DFT results

formula & space group & case & functional & VBM depth below vacuum [eV] & observed \\
\hline
ScAlO3 & R3c & (11-20) surface, 5.1 Å film & DFT (PBEsol) & 6.48 & - \\
wurtzite AlAs & - & (11-20) surface, 16.0 Å slab & WC & 5.28 & AlAs (F-43m): ionisation energy 6 eV \\
ordered Cs0.5K0.5Br & R-3m, no. 166 & (11-20) surface, 5.0 Å slab & SCAN & 5.95 & - \\
TlGaAlP3 & Imm2, no. 44 & (010) surface, 6.0 Å slab & DFT (PBE) & 5.16 & - \\
ordered Sn0.5Ge0.5Se0.5Te0.5 & R3m, no. 160 & (11-20) surface, 6.4 Å slab & HSE06@PBE & 5.00 & - \\
herzenbergite (SnS) & - & (110) surface, 3.8 Å slab & HSEsol & 5.74 & SnS (Pnma): ionisation energy 4.71 eV (single crystal, 300 K, XPS) \\
BiSbTe3 & P2/m, no. 10 & isolated sheet, number of layers: 1 & DFT (LDA) & 5.33 & - \\
Li5NCl2 & R-3m, no. 166 & (11-20) surface, 9.0 Å slab & DFT (PBEsol) & 3.56 & - \\
PbTe & Fm-3m, no. 225 & (110) surface, 13.5 Å slab & DFT (LDA) & 4.88 & PbTe (Fm-3m): ionisation energy 5 eV (sum of gap and electron affinity) \\
LuInO3 & C2/m, no. 12 & (100) surface, 17.5 Å slab & PBE+D4 & 6.18 & - \\
hexagonal-diamond Ge & - & (11-20) surface, slab thickness 12.0 Å, H-passivated & DFT (r2SCAN) & 4.51 & - \\
chalcopyrite CuAlS2 & - & (110) surface, 3.8 Å slab & DFT (PBE) & 5.91 & - \\